Calculated properties

LAK on r2SCAN geometries gives a Zn atom (bonded to 4 O at 1.89 to 2.05 Å) (the lower in coupling of 2 such) in amorphous Ga-Zn oxide (Ga:Zn = 1:1) (defect-free, quenched sample 3) (remark: such values missed their lab check; a learned potential made the glass) a C_Q (e²qQ/h) of ⁶⁷Zn of -23.3 MHz.